Simulation summary

| formula | symmetry | system | method | remark | result |
|---|---|---|---|---|---|
| In adatom on free-standing penta-PdSe2 monolayer | - | - | dielectric-dependent range-separated hybrid r2SCAN | - | upper limit of the stable charge-state range 1 e; lower end of the range of stable charges -1 e |
| diamond cubic elemental silicon | - | Te-O pair (Te_Si–O_i), μ_tot(q = +2) = 0 μB, μ_tot(q = +1) = 1 μB | HISS | - | offset ΔQ of the potential energy curve minima for charge states +2 and +1 0.65 amu^½ Å; maximum atomic displacement between charge states +2 and +1 0.06 Å |
| hydroxylated β-Ga2O3(010) surface with 5.8 terminal and 5.8 bridging OH groups per nm² | - | Al atom (in AlCl2; bonded to 2 Cl, and to 3 O of the surface) of the adsorbed product of the step O-H* + AlCl3 → O-AlCl2* + HCl, adsorption density 0.73 nm⁻² | HSE06 ΔSCF on r2SCAN+rVV10 geometries | its lab check passed, but had no case like this; its calibration, in a metal, may not carry over; the product may have lower forms | Al 2p3/2 binding energy (referenced to the vacuum level of the adsorbate-free surface, calibrated to one measured line) 79.83 eV |
| reaction Co(iPr-amd)2* → Co(CH3CH(CH3)NC(CH3)NC(CH3)CH3)(iPr-amd)* + H* on Co/Si-terminated CoSi(100) precovered with 20.5 Co per nm² | - | 1.56 nm² cell, iPr-amd: N,N'-diisopropylacetamidinate | r2SCAN+rVV10//rev-vdW-DF2 | the same calculation in rev-vdW-DF2 missed its lab check on clean surfaces' barriers; the energy of spin polarization is rev-vdW-DF2's; the slab's lower magnetic state isn't used; may be off by tenths of an eV, from the treatment of spin; may be bound too weakly, as this method favours another spin | transition-state energy relative to the adsorbed reactant 0.71 eV |
| Cd-doped AlP (F-43m, 7.6×10²⁰ cm⁻³, 3.12% of Al sites substituted) | - | neutral dopants in a periodic supercell, undoped r2SCAN lattice parameters, without SOC | LAK on r2SCAN geometries | not checked against measurements; its carriers are neither clearly free nor bound; the valence band edge is ill-defined | ΔE on doping of the lowest split VBM level -0.330 eV; lowest-sublevel spectral weight of the split valence band edge E_v 25 %; E_v(doped) − E_v(undoped) for the second-lowest sublevel of the split edge 0.187 eV; spectral weight w of the second-lowest-lying state split from the VB edge 72 % |
| bare Ru(0001) | - | C atom (bonded to O and Co, and to 3 Ru of the surface) of intact adsorbed Co(CO)3(NO), coverage 0.99 per nm² | RPBE ΔSCF on r2SCAN+rVV10 geometries | not checked against measurements; partly dissociated, with a bond stretched by over 18% | C 1s CLS with the bare substrate's work function added, vs. gaseous Co(CO)3(NO) (C site bonded to O and Co) -3.22 eV |
| clean GaP(110) surface | - | etch step *PH2 + *PH → *P + PH3(g) (PH3 forming from PH2 and a neighbouring PH; once the site has reacted with 3 HBr), supercell cross-section 1.25 nm² | r2SCAN+rVV10 | - | change in outward dipole moment per cell from the initial surface to the transition state -0.01 e Å |
| 4H-carborundum | P63mc | defect pair of a Mg-for-Si substitution and a vanadium-for-Si substitution, 4H polytype, charge +1, spin 1, on the hexagonal site of Si and the quasi-cubic site of Si, about Cs symmetry, nucleus: Si with 4 C at 1.85 to 1.88 Å, 1.85 Å from the atom with the most spin, mean of 2 alike | PBEsol on HSE06 geometries | - | net unpaired spin inside the atomic Voronoi polyhedron 0.008 electrons |
| HfO2 | Pca21 | Sr on Hf's site next to interstitial H, charge 0, spin 1/2, about C1 symmetry, nucleus: Hf with 7 O at 2.01 to 2.27 Å, 3.99 Å from the atom with the most spin | hybrid DFT (HSE06) | this charge is never the stable one; the electron may be partly the host's own; the isotropic part lacks core polarization | smallest-magnitude principal value of the ¹⁷⁷Hf hyperfine tensor 14.9 MHz; ¹⁷⁷Hf A-tensor eigenvalue of intermediate magnitude 15.2 MHz; ¹⁷⁷Hf HFC principal value A_ii (greatest in magnitude) 29.4 MHz |
| Ni3Si | Pm-3m | I trapped at a vacancy of Si, I next to 12 Ni | RPBE on rescaled r2SCAN geometries | not checked against measurements; the lowest interstitial has a host atom off its site, which may take a high barrier to reach; the whole cell distorts with the interstitial, so it may depend much on the cell's size; the small cell strains the interstitial, raising its energy | E_b of interstitial I to the vacancy (no ZPE, E_b > 0 for attraction) 6.01 eV; I–vacancy binding energy (relative to interstitial I, positive for attraction, with r2SCAN ZPE correction) 6.01 eV |
| Ir(111) (clean) | - | band of the bend of SiH bonded to three Ir (the higher in wavenumber of 2 such; one mode per cell) at the reacting site after the step SiH2Cl* → SiH2* + Cl* (earlier: SiH2Cl2 dissociates at its bond to Cl), supercell cross-section 1.0 nm² | rev-vdW-DF2 | not checked against measurements; one H had left the Si atom beforehand, which the equation doesn't show; the product may have lower forms | absolute IR intensity A per cell (E-field perpendicular to the surface) 2.1 km/mol |
| N_O near the SiO2/Al0.25Ga0.75N heterointerface on the polar faces | - | 5.5 Å into amorphous SiO2 from interface 2 (N face, (000-1), of Al0.25Ga0.75N), site bonded to 2 Si | DFT (r2SCAN) | one site in one model; not converged with the cell's size; the same calculation in HSE06 missed its lab check | U_eff (q = +1) 0.92 eV |
| γ-InSe (R3m) with Si on 3.12% of the In sites (5.3×10²⁰ cm⁻³) | - | bulk layered crystal, periodic array of neutral dopants, site beside 3 Se and 1 In (in its layer's upper half, along z), at the undoped r2SCAN+rVV10 lattice, site symmetry 3m, no spin-orbit coupling | HSE06 on r2SCAN+rVV10 geometries | this method missed its lab check; another form is close in energy, and other methods may prefer it | electron optical mass parallel to c for the rigid-band host at equal carrier concentration 0.320 m_e; optical mass tensor component normal to c for undoped host bands rigidly filled to the same electron density 0.336 m_e |
| polar Pca2₁ phase of Hf0.25Zr0.75O2 with 6.25 cat.% Sr and compensating vacancies on 3.12% of O sites | - | relaxed lattice parameters and positions (zero stress), one Zr23Hf7Sr2O62 SQS, no configurational averaging | DFT (r2SCAN) | not checked against measurements | average ion-clamped dielectric constant ε_∞ 4.83 |
| gas-phase ligand-exchange reaction Ti(CH3)Cl3 + AlCl3 → TiCl4 + Al(CH3)Cl2 | - | - | CCSD(T)//ωB97X-D3(BJ) | not checked against measurements | ΔH_r(T = 298 K) -15.6 kJ mol⁻¹ |
| outward diffusion of B at the Si/Ti-terminated C54-TiSi2(131) surface | - | a < b < c convention, 1.4 B nm⁻², emergence from the most stable subsurface site at depth ≤ 2.15 Å to the most stable surface site | r2SCAN+rVV10 + harmonic transition-state theory on rescaled rev-vdW-DF2 geometries and vibrations | not checked against measurements; the saddle leads to a state with a displaced host atom | lg(k/s⁻¹) at 200 °C 4.1; lg(k/s⁻¹) at 300 °C 5.7; lg(k/s⁻¹) at 400 °C 6.8 |
| 4H-SiC slab with SiO2-covered polar surfaces | - | C atom (bonded to 3 Si at 1.77 to 1.78 Å; 2.1 Å from the defect's centre; 5.9 Å into the 4H-SiC from the interface at the C face (000-1) of 4H-SiC) at a Si vacancy (charge -3; spin moment 1 μB; 3.8 Å into the 4H-SiC from the interface at the C face (000-1) of 4H-SiC) in a stack | r2SCAN ΔSCF on HSE06 geometries | atoms' shifts narrowly missed their lab check; one small model of the interface; the mean of any spin-split line | C 1s core-level shift relative to the same atom in the defect-free structure -3.08 eV |
| gold | Fm-3m | freestanding 1.19 nm (111) film, 5 atomic layers thick, top surface covered by an ordered chlorine overlayer at 6.8 atoms nm⁻² | RPBE on rescaled r2SCAN geometries | not checked against measurements; the adsorbed atoms are so close that they probably repel and overlap | chlorine adsorption energy ΔE_ads per adatom (referenced to ½ Cl2, negative if favorable, without zero-point correction) -0.25 eV |
| diffusion of the interstitial F along the (211) twin boundary in C11b WSi2 | - | - | DFT (r2SCAN) | not checked against measurements; some host atoms leave their sites in the lowest form | defect formation energy at the boundary minus that of the same defect in bulk WSi2 -3.11 eV |
| amorphous In-Ga-Zn oxide (In:Ga:Zn = 5:1:6) | - | In atom (bonded to 5 O at 2.06 to 2.21 Å), defect-free, quenched sample 5 | r2SCAN with semicore states | such values missed their lab check, which had only other elements; a learned potential made the glass | nuclear quadrupole interaction constant C_Q(¹¹⁵In) -155 MHz |
| CoSi2(111) (bare, Si-Co-Si termination) | - | surface Si atom (bonded to 2 Co, and to 2 O of the adsorbate; 1.1 Å above the adsorbate-free surface's top heavy atom) beside reacted RuO4 (split into O3Ru (on Co and Si) and O (on Co and Si)), adsorption density 0.91 nm⁻² | r2SCAN+rVV10 | other products may be lower | length of the shortest silicon–cobalt bond 2.27 Å; maximum Si–Co bond length 2.42 Å; shortest Si–O_ads bond distance 1.58 Å; longest surface–adsorbate Si–O bond 1.72 Å |
| tetragonal strontium titanium trioxide | I4/mcm | Co-for-Ti substitution, charge 0, spin 1/2, about C1 symmetry, nucleus: O with 1 Ti at 1.92 Å, 1 Co at 1.94 Å and 4 Sr at 2.67 to 2.78 Å, 1.94 Å from the atom with the most spin | hybrid DFT (HSE06) | some of the distortion may be the host's own | ¹⁷O A-tensor eigenvalue of smallest magnitude -1.07 MHz; oxygen-17 hyperfine interaction tensor eigenvalue with the middle absolute value 4.15 MHz; ¹⁷O HFC principal value A_ii (greatest in magnitude) -12.2 MHz; core contribution to the ¹⁷O Fermi contact term 0.45 MHz |
| polar orthorhombic (Pca21) HfO2 with Ba on 6.25% of the cation sites and Nb on 12.5% of the cation sites | - | relaxed lattice parameters and positions (zero stress), one Hf26Nb4Ba2O64 SQS, no configurational averaging | DFT-LDA | not checked against measurements | VRH bulk modulus 208 GPa; G_VRH 102 GPa |
| amorphous multicomponent oxide with In, Ga and Zn cations in a mole ratio of 2:1:3 | - | O atom (neighbours Zn at 1.90 Å (which has 4 O), Zn at 1.92 Å (4 O), Zn at 1.99 Å (4 O), In at 2.19 Å (5 O)), sample 7, generated by quenching, no defect introduced, smeared by 1 eV, energy axis anchored to the peak position measured for ZnO | LAK with a full core hole on r2SCAN geometries | such values missed their lab check; a learned potential made the glass | leading-edge position of the O K-edge XAS at σ_abs = 0.25 Mb 532.34 eV; spectral centroid E_c of the oxygen K-edge absorption in the range 528 to 548 eV 538.70 eV; energy position E_max of the only O K-edge XAS maximum 534.7 eV |
| monoclinic zirconium(IV) oxide | P21/c | F-Nb pair (F_O–Nb_Zr), charge +1, spin 1/2, on the O site with 3 Zr at a mean 2.09 Å, about C1 symmetry, nucleus: Zr with 7 O at 2.05 to 2.29 Å, 3.37 Å from the atom with the most spin | DD-PBE0 on HSE06 geometries | - | net unpaired spin inside the atomic Voronoi polyhedron 0.002 electrons |
| the reaction CH3* → CH2* + H* on Si-terminated PtSi(011) (axes b < a < c) precovered with 15.8 Si per nm² | - | 1.58 nm² cell | optB88-vdW//rev-vdW-DF2 | not checked against measurements; the surface itself rearranges; the layer rearranges into a lower form than its reference; an adsorbed state may be short-lived; the search may have missed a lower arrangement of the layer | ΔE_r (each adsorbed species calculated separately) 0.20 eV |
| reactant complex (RC) for In(CH3)3 + (CH3)2NNH2 → In(CH3N(CH3)NH)(CH3)2 + CH4 (protolysis, gas phase) | - | total electron spin 0 | ωB97X-D3(BJ) | - | In–C separation for the bond that undergoes scission in the reaction 2.18 Å; Mayer bond order (MBO) of the In–C bond cleaved during the reaction 1.02; H–N separation for the bond that undergoes scission in the reaction 1.02 Å; Mayer bond order (MBO) of the H–N bond cleaved during the reaction 0.98; separation of the indium and nitrogen atoms between which the reaction forms a bond 2.40 Å; Mayer bond order of the In–N bond formed in the reaction 0.22 |
| amorphous In-Ga oxide (In:Ga = 1:2) | - | O atom (bonded to 3 Ga; 3.45 Å from the defect) at an O vacancy (charge 0; the missing O was bonded to 3 In and 1 Ga; nearest metals Ga at 1.8 Å, In at 2.0 Å, In at 2.0 Å, In at 2.8 Å and In at 3.6 Å) | HSE06 on r2SCAN geometries | such values missed their lab check; a learned potential made the glass | ¹⁷O NMR quadrupolar coupling parameter C_Q 4.91 MHz |
| substitutional C on an O site with added F near the amorphous HfO2/amorphous In2O3 interface | - | a-In2O3 side of interface 1, d = 6.4 Å | DFT (r2SCAN) | one site in one model; includes a wider rearrangement of the stack; a lower state of another sort isn't counted; an unsure charge correction; its depth differs with its charge; not checked against measurements | binding energy of F relative to a free F atom (positive if bound), Fermi level at the VBM of amorphous In2O3 3.20 eV; dissociation energy for release of a free F atom, E_F at midgap of a-In2O3 3.76 eV; energy released on binding a free F atom, with the Fermi level at the conduction-band minimum of amorphous In2O3 4.32 eV |
| reaction ScCp3* → Sc(cyclo[CCHCHCHCH])Cp2* + H* on Al/Sc-terminated Al3Sc(111) precovered with 10.3 Sc per nm² | - | cell cross-section 2.03 nm^2 | RPBE//rev-vdW-DF2 | the barrier may be far too high, as the top wasn't joined to the reactant; no saddle, as the path falls straight to the products; further bonds break past the saddle | peak energy of the proposed reaction pathway with respect to the gaseous reactant -0.74 eV |
| Al(iPr-amd)Cl2* → AlCl2* + iPr-amd* on Al-terminated NiAl(100) | - | iPr-amd: N,N'-diisopropylacetamidinate | r2SCAN+rVV10//rev-vdW-DF2 | the same calculation in rev-vdW-DF2 missed its lab check; the barrier may be far too high, as the path may not begin at the reactant's lowest pose | transition-state energy relative to the adsorbed reactant 0.67 eV; saddle-point energy with respect to the gaseous reactant -2.19 eV |
| Cl-precovered Rh(211) (5.6 Cl per nm²) with adsorbed SiH3 | - | cell cross-section 1.07 nm^2 | rev-vdW-DF2 | this method missed its lab check on clean surfaces; an adsorbed state may be short-lived; a bond is so stretched that an adsorbate may be little more than its pieces | change in adsorption energy relative to the clean surface (positive = weaker binding) 0.40 eV |